Computed values

According to binary-encounter-Bethe (BEB) theory on Hartree-Fock orbitals with an ωB97M-V threshold, gaseous BBr3(py) (name: tribromo(pyridine)boron) (remark: not checked against measurements) has a total electron ionization cross section at 10 eV of 0.175 Å², a total electron ionization cross section at 12 eV of 1.73 Å², a total electron ionization cross section at 15 eV of 5.24 Å², a total electron ionization cross section at 20 eV of 10.8 Å², a total electron ionization cross section at 30 eV of 18.3 Å² and a total electron ionization cross section at 50 eV of 24.2 Å².

At the binary-encounter-Bethe (BEB) theory on Hartree-Fock orbitals with an ωB97M-V threshold level, gaseous GaMe2(NCO) (name: (isocyanato)dimethylgallium) (remark: not checked against measurements) shows a total electron ionization cross section at 10 eV of 0.00387 Å², a total electron ionization cross section at 12 eV of 0.264 Å², a total electron ionization cross section at 15 eV of 1.11 Å², a total electron ionization cross section at 20 eV of 3.64 Å², a total electron ionization cross section at 30 eV of 7.67 Å² and a total electron ionization cross section at 50 eV of 11.3 Å².

According to binary-encounter-Bethe (BEB) theory on Hartree-Fock orbitals with an ωB97M-V threshold, gaseous InMe2(NSi2H6) (name: (disilylamido)dimethylindium) (remark: not checked against measurements) has a total electron ionization cross section at 10 eV of 0.171 Å², a total electron ionization cross section at 12 eV of 0.809 Å², a total electron ionization cross section at 15 eV of 2.81 Å², a total electron ionization cross section at 20 eV of 7.57 Å², a total electron ionization cross section at 30 eV of 14.0 Å² and a total electron ionization cross section at 50 eV of 19.0 Å².

According to binary-encounter-Bethe (BEB) theory on Hartree-Fock orbitals with an ωB97M-V threshold, gaseous thd (name: the neutral radical of the 2,2,6,6-tetramethyl-3,5-heptanedionato ligand) (remark: not checked against measurements) has a total electron ionization cross section at 10 eV of 0.0376 Å², a total electron ionization cross section at 12 eV of 0.212 Å², a total electron ionization cross section at 15 eV of 1.70 Å², a total electron ionization cross section at 20 eV of 7.18 Å², a total electron ionization cross section at 30 eV of 16.4 Å² and a total electron ionization cross section at 50 eV of 25.0 Å².

At the binary-encounter-Bethe (BEB) theory on Hartree-Fock orbitals with an ωB97M-V threshold level, gaseous YMe2(OH) (name: hydroxodimethylyttrium) (remark: not checked against measurements; Hartree-Fock's electronic state may differ from DFT's) shows a total electron ionization cross section at 10 eV of 0.361 Å², a total electron ionization cross section at 12 eV of 1.08 Å², a total electron ionization cross section at 15 eV of 2.61 Å², a total electron ionization cross section at 20 eV of 5.59 Å², a total electron ionization cross section at 30 eV of 9.38 Å² and a total electron ionization cross section at 50 eV of 12.4 Å².

According to binary-encounter-Bethe (BEB) theory on Hartree-Fock orbitals with an ωB97M-V threshold, gaseous RuO (name: ruthenium monoxide) (remark: not checked against measurements; Hartree-Fock's electronic state may differ from DFT's) has a total electron ionization cross section at 10 eV of 0.138 Å², a total electron ionization cross section at 12 eV of 0.544 Å², a total electron ionization cross section at 15 eV of 1.46 Å², a total electron ionization cross section at 20 eV of 2.95 Å², a total electron ionization cross section at 30 eV of 4.88 Å² and a total electron ionization cross section at 50 eV of 6.44 Å².

At the binary-encounter-Bethe (BEB) theory on Hartree-Fock orbitals with an ωB97M-V threshold level, gaseous NiCl2(NHMe2) (name: dichloro(dimethylamine)nickel) (remark: not checked against measurements; its ionization threshold is unsure; Hartree-Fock's electronic state may differ from DFT's) shows a total electron ionization cross section at 10 eV of 0.0164 Å², a total electron ionization cross section at 12 eV of 0.369 Å², a total electron ionization cross section at 15 eV of 2.14 Å², a total electron ionization cross section at 20 eV of 5.57 Å², a total electron ionization cross section at 30 eV of 10.7 Å² and a total electron ionization cross section at 50 eV of 15.2 Å².

According to binary-encounter-Bethe (BEB) theory on Hartree-Fock orbitals with an ωB97M-V threshold, gaseous N2H (name: diazenyl radical) (remark: not checked against measurements) has a total electron ionization cross section at 10 eV of 0.0342 Å², a total electron ionization cross section at 12 eV of 0.149 Å², a total electron ionization cross section at 15 eV of 0.306 Å², a total electron ionization cross section at 20 eV of 0.866 Å², a total electron ionization cross section at 30 eV of 1.94 Å² and a total electron ionization cross section at 50 eV of 3.00 Å².

At the binary-encounter-Bethe (BEB) theory on Hartree-Fock orbitals with an ωB97M-V threshold level, gaseous GaHI (name: hydridoiodogallium) (remark: not checked against measurements) shows a total electron ionization cross section at 10 eV of 0.277 Å², a total electron ionization cross section at 12 eV of 1.28 Å², a total electron ionization cross section at 15 eV of 3.02 Å², a total electron ionization cross section at 20 eV of 5.33 Å², a total electron ionization cross section at 30 eV of 7.76 Å² and a total electron ionization cross section at 50 eV of 9.07 Å².

At the binary-encounter-Bethe (BEB) theory on Hartree-Fock orbitals with an ωB97M-V threshold level, gaseous OtBu (name: tert-butoxyl radical) (remark: not checked against measurements) shows a total electron ionization cross section at 10 eV of 0.0101 Å², a total electron ionization cross section at 12 eV of 0.112 Å², a total electron ionization cross section at 15 eV of 0.637 Å², a total electron ionization cross section at 20 eV of 2.93 Å², a total electron ionization cross section at 30 eV of 6.79 Å² and a total electron ionization cross section at 50 eV of 10.3 Å².

At the binary-encounter-Bethe (BEB) theory on Hartree-Fock orbitals with an ωB97M-V threshold level, gaseous (SiMeCl2)2 (name: 1,1,2,2-tetrachloro-1,2-dimethyldisilane) (remark: not checked against measurements) shows a total electron ionization cross section at 10 eV of 0.0306 Å², a total electron ionization cross section at 12 eV of 0.363 Å², a total electron ionization cross section at 15 eV of 2.16 Å², a total electron ionization cross section at 20 eV of 7.67 Å², a total electron ionization cross section at 30 eV of 15.4 Å² and a total electron ionization cross section at 50 eV of 21.7 Å².

At the binary-encounter-Bethe (BEB) theory on Hartree-Fock orbitals with an ωB97M-V threshold level, gaseous GeBrI (name: bromoiodogermylene) (remark: not checked against measurements) shows a total electron ionization cross section at 10 eV of 0.148 Å², a total electron ionization cross section at 12 eV of 1.26 Å², a total electron ionization cross section at 15 eV of 3.82 Å², a total electron ionization cross section at 20 eV of 7.20 Å², a total electron ionization cross section at 30 eV of 10.9 Å² and a total electron ionization cross section at 50 eV of 12.9 Å².

At the binary-encounter-Bethe (BEB) theory on Hartree-Fock orbitals with an ωB97M-V threshold level, gaseous GaCl2(dmae) (name: dichloro(2-dimethylaminoethoxo)gallium) (remark: not checked against measurements) shows a total electron ionization cross section at 10 eV of 0.0291 Å², a total electron ionization cross section at 12 eV of 0.292 Å², a total electron ionization cross section at 15 eV of 2.11 Å², a total electron ionization cross section at 20 eV of 6.46 Å², a total electron ionization cross section at 30 eV of 13.4 Å² and a total electron ionization cross section at 50 eV of 19.6 Å².

At the binary-encounter-Bethe (BEB) theory on Hartree-Fock orbitals with an ωB97M-V threshold level, gaseous SiCl2(OH) (name: dichloro(hydroxo)silicon) (remark: not checked against measurements) shows a total electron ionization cross section at 10 eV of 0.138 Å², a total electron ionization cross section at 12 eV of 0.355 Å², a total electron ionization cross section at 15 eV of 1.19 Å², a total electron ionization cross section at 20 eV of 3.54 Å², a total electron ionization cross section at 30 eV of 6.90 Å² and a total electron ionization cross section at 50 eV of 9.71 Å².

According to binary-encounter-Bethe (BEB) theory on Hartree-Fock orbitals with an ωB97M-V threshold, gaseous CdF (name: cadmium monofluoride) (remark: not checked against measurements) has a total electron ionization cross section at 10 eV of 0.123 Å², a total electron ionization cross section at 12 eV of 0.362 Å², a total electron ionization cross section at 15 eV of 0.749 Å², a total electron ionization cross section at 20 eV of 1.56 Å², a total electron ionization cross section at 30 eV of 3.01 Å² and a total electron ionization cross section at 50 eV of 4.47 Å².

According to binary-encounter-Bethe (BEB) theory on Hartree-Fock orbitals with an ωB97M-V threshold, gaseous CrO2I2 (name: diiododioxochromium) (remark: not checked against measurements; its ionization threshold is unsure; Hartree-Fock's electronic state may differ from DFT's) has a total electron ionization cross section at 10 eV of 0.0779 Å², a total electron ionization cross section at 12 eV of 0.817 Å², a total electron ionization cross section at 15 eV of 2.86 Å², a total electron ionization cross section at 20 eV of 6.22 Å², a total electron ionization cross section at 30 eV of 10.6 Å² and a total electron ionization cross section at 50 eV of 13.8 Å².

At the binary-encounter-Bethe (BEB) theory on Hartree-Fock orbitals with an ωB97M-V threshold level, gaseous PhCHO (name: benzaldehyde) (remark: not checked against measurements) shows a total electron ionization cross section at 10 eV of 0.116 Å², a total electron ionization cross section at 12 eV of 0.764 Å², a total electron ionization cross section at 15 eV of 1.97 Å², a total electron ionization cross section at 20 eV of 4.74 Å², a total electron ionization cross section at 30 eV of 9.42 Å² and a total electron ionization cross section at 50 eV of 13.7 Å².

At the binary-encounter-Bethe (BEB) theory on Hartree-Fock orbitals with an ωB97M-V threshold level, gaseous Hf(OMe)4(CO) (name: carbonyltetramethoxohafnium) (remark: not checked against measurements; Hartree-Fock's electronic state may differ from DFT's) shows a total electron ionization cross section at 10 eV of 0.138 Å², a total electron ionization cross section at 12 eV of 0.810 Å², a total electron ionization cross section at 15 eV of 2.65 Å², a total electron ionization cross section at 20 eV of 6.94 Å², a total electron ionization cross section at 30 eV of 14.5 Å² and a total electron ionization cross section at 50 eV of 21.5 Å².

According to binary-encounter-Bethe (BEB) theory on Hartree-Fock orbitals with an ωB97M-V threshold, gaseous ZnCl(NMe2) (name: chloro(dimethylamido)zinc) (remark: not checked against measurements) has a total electron ionization cross section at 10 eV of 0.341 Å², a total electron ionization cross section at 12 eV of 0.683 Å², a total electron ionization cross section at 15 eV of 2.00 Å², a total electron ionization cross section at 20 eV of 4.84 Å², a total electron ionization cross section at 30 eV of 8.96 Å² and a total electron ionization cross section at 50 eV of 12.5 Å².

At the binary-encounter-Bethe (BEB) theory on Hartree-Fock orbitals with an ωB97M-V threshold level, gaseous Cu(OtBu) (name: (tert-butoxo)copper) (remark: not checked against measurements; Hartree-Fock's electronic state may differ from DFT's) shows a total electron ionization cross section at 10 eV of 0.418 Å², a total electron ionization cross section at 12 eV of 0.885 Å², a total electron ionization cross section at 15 eV of 2.12 Å², a total electron ionization cross section at 20 eV of 5.03 Å², a total electron ionization cross section at 30 eV of 9.49 Å² and a total electron ionization cross section at 50 eV of 13.8 Å².

At the binary-encounter-Bethe (BEB) theory on Hartree-Fock orbitals with an ωB97M-V threshold level, gaseous AlH2Et (name: ethyldihydridoaluminium) (remark: not checked against measurements) shows a total electron ionization cross section at 10 eV of 0.0209 Å², a total electron ionization cross section at 12 eV of 0.415 Å², a total electron ionization cross section at 15 eV of 1.53 Å², a total electron ionization cross section at 20 eV of 3.98 Å², a total electron ionization cross section at 30 eV of 7.18 Å² and a total electron ionization cross section at 50 eV of 9.42 Å².

According to binary-encounter-Bethe (BEB) theory on Hartree-Fock orbitals with an ωB97M-V threshold, gaseous Rh(hfac) (name: (hexafluoroacetylacetonato)rhodium) (remark: not checked against measurements; Hartree-Fock's electronic state may differ from DFT's; a ground state's spin is unsure) has a total electron ionization cross section at 10 eV of 0.0956 Å², a total electron ionization cross section at 12 eV of 0.484 Å², a total electron ionization cross section at 15 eV of 1.56 Å², a total electron ionization cross section at 20 eV of 4.07 Å², a total electron ionization cross section at 30 eV of 9.98 Å² and a total electron ionization cross section at 50 eV of 16.6 Å².

At the binary-encounter-Bethe (BEB) theory on Hartree-Fock orbitals with an ωB97M-V threshold level, gaseous Ge(NH2)2 (name: diamidogermanium) (remark: not checked against measurements; its ionization threshold is unsure) shows a total electron ionization cross section at 10 eV of 0.147 Å², a total electron ionization cross section at 12 eV of 0.794 Å², a total electron ionization cross section at 15 eV of 1.95 Å², a total electron ionization cross section at 20 eV of 3.76 Å², a total electron ionization cross section at 30 eV of 6.35 Å² and a total electron ionization cross section at 50 eV of 8.34 Å².

According to binary-encounter-Bethe (BEB) theory on Hartree-Fock orbitals with an ωB97M-V threshold, gaseous WFCl2 (name: dichlorofluorotungsten) (remark: not checked against measurements; Hartree-Fock's electronic state may differ from DFT's) has a total electron ionization cross section at 10 eV of 0.105 Å², a total electron ionization cross section at 12 eV of 0.334 Å², a total electron ionization cross section at 15 eV of 1.24 Å², a total electron ionization cross section at 20 eV of 3.80 Å², a total electron ionization cross section at 30 eV of 7.39 Å² and a total electron ionization cross section at 50 eV of 10.4 Å².

At the binary-encounter-Bethe (BEB) theory on Hartree-Fock orbitals with an ωB97M-V threshold level, gaseous SiHMeCl (name: chlorohydrido(methyl)silicon) (remark: not checked against measurements) shows a total electron ionization cross section at 10 eV of 0.283 Å², a total electron ionization cross section at 12 eV of 0.572 Å², a total electron ionization cross section at 15 eV of 1.56 Å², a total electron ionization cross section at 20 eV of 3.89 Å², a total electron ionization cross section at 30 eV of 7.06 Å² and a total electron ionization cross section at 50 eV of 9.41 Å².

At the binary-encounter-Bethe (BEB) theory on Hartree-Fock orbitals with an ωB97M-V threshold level, gaseous SnCl2(NMe2)2 (name: dichlorobis(dimethylamido)tin) (remark: not checked against measurements) shows a total electron ionization cross section at 10 eV of 0.230 Å², a total electron ionization cross section at 12 eV of 0.762 Å², a total electron ionization cross section at 15 eV of 2.76 Å², a total electron ionization cross section at 20 eV of 8.06 Å², a total electron ionization cross section at 30 eV of 16.0 Å² and a total electron ionization cross section at 50 eV of 22.7 Å².

At the binary-encounter-Bethe (BEB) theory on Hartree-Fock orbitals with an ωB97M-V threshold level, gaseous As(iPr)Cl2 (name: dichloro(isopropyl)arsine) (remark: not checked against measurements) shows a total electron ionization cross section at 10 eV of 0.0896 Å², a total electron ionization cross section at 12 eV of 0.459 Å², a total electron ionization cross section at 15 eV of 2.12 Å², a total electron ionization cross section at 20 eV of 6.19 Å², a total electron ionization cross section at 30 eV of 11.9 Å² and a total electron ionization cross section at 50 eV of 16.6 Å².

At the binary-encounter-Bethe (BEB) theory on Hartree-Fock orbitals with an ωB97M-V threshold level, gaseous HfCp2Me2 (name: bis(cyclopentadienyl)dimethylhafnium) (remark: not checked against measurements; its ionization threshold is unsure; Hartree-Fock's electronic state may differ from DFT's) shows a total electron ionization cross section at 10 eV of 0.562 Å², a total electron ionization cross section at 12 eV of 2.51 Å², a total electron ionization cross section at 15 eV of 5.55 Å², a total electron ionization cross section at 20 eV of 12.3 Å², a total electron ionization cross section at 30 eV of 22.1 Å² and a total electron ionization cross section at 50 eV of 30.0 Å².

According to binary-encounter-Bethe (BEB) theory on Hartree-Fock orbitals with an ωB97M-V threshold, gaseous GaMe2(SiCl3) (name: dimethyl(trichlorosilyl)gallium) (remark: not checked against measurements) has a total electron ionization cross section at 10 eV of 0.106 Å², a total electron ionization cross section at 12 eV of 0.542 Å², a total electron ionization cross section at 15 eV of 2.30 Å², a total electron ionization cross section at 20 eV of 7.29 Å², a total electron ionization cross section at 30 eV of 14.0 Å² and a total electron ionization cross section at 50 eV of 19.4 Å².

At the binary-encounter-Bethe (BEB) theory on Hartree-Fock orbitals with an ωB97M-V threshold level, gaseous Ti(OMe)3(SMe) (name: (methanethiolato)trimethoxotitanium) (remark: not checked against measurements; Hartree-Fock's electronic state may differ from DFT's) shows a total electron ionization cross section at 10 eV of 0.438 Å², a total electron ionization cross section at 12 eV of 1.13 Å², a total electron ionization cross section at 15 eV of 3.13 Å², a total electron ionization cross section at 20 eV of 7.46 Å², a total electron ionization cross section at 30 eV of 14.5 Å² and a total electron ionization cross section at 50 eV of 20.6 Å².

According to binary-encounter-Bethe (BEB) theory on Hartree-Fock orbitals with an ωB97M-V threshold, gaseous CFBr2 (name: dibromofluoromethyl radical) (remark: not checked against measurements) has a total electron ionization cross section at 10 eV of 0.107 Å², a total electron ionization cross section at 12 eV of 0.339 Å², a total electron ionization cross section at 15 eV of 1.57 Å², a total electron ionization cross section at 20 eV of 3.77 Å², a total electron ionization cross section at 30 eV of 6.81 Å² and a total electron ionization cross section at 50 eV of 9.32 Å².

According to binary-encounter-Bethe (BEB) theory on Hartree-Fock orbitals with an ωB97M-V threshold, gaseous SiBr3 (name: tribromosilyl radical) (remark: not checked against measurements) has a total electron ionization cross section at 10 eV of 0.179 Å², a total electron ionization cross section at 12 eV of 0.557 Å², a total electron ionization cross section at 15 eV of 2.72 Å², a total electron ionization cross section at 20 eV of 6.55 Å², a total electron ionization cross section at 30 eV of 11.1 Å² and a total electron ionization cross section at 50 eV of 14.1 Å².